Simulation summary

Within HSE06-D3(BJ)//r2SCAN+rVV10, the reaction O-Al(OiPr)2* + H2O → O-Al(OH)(OiPr)* + iPrOH (co-reactant's ligand exchange; following O-H* + Al(OiPr)3 → O-Al(OiPr)2* + iPrOH; the grafted Al is bonded to one O and one OH of the surface) on (101)-oriented alpha-cristobalite SiO₂ with a silanol number of 4.9 OH/nm2 (all single silanols) (1.63 nm² supercell) (remark: r2SCAN+rVV10 missed its lab check on barriers) is found to have an activation barrier (from the adsorbed state) of 0.31 eV, a transition-state energy (relative to the separated reactants) of -0.69 eV and a reverse barrier (from the adsorbed products) of 0.15 eV.